Simulation summary

(100) CuLaPdSn2 surface in P4/nmm, No. 129, 9.0 Å thin film; hybrid DFT (HSE06) (remark: doubtful: it includes the strain energy of another functional's geometry); surface energy σ 1.07 J/m2
(100) S2Zr surface in P21/m, No. 11, 9.6 Å thin film; optB88-vdW (remark: doubtful: it includes the strain energy of another functional's geometry); surface energy σ 0.44 J/m2
(110) La2O surface in P4/mmm, No. 123, 5.1 Å thin film; HISS (remark: doubtful: it includes the strain energy of another functional's geometry); surface energy σ 0.60 J/m2
LaTaO4 in Cmc21, (110) surface, 7.6 Å film; DFT (r2SCAN); surface energy σ 1.04 J/m2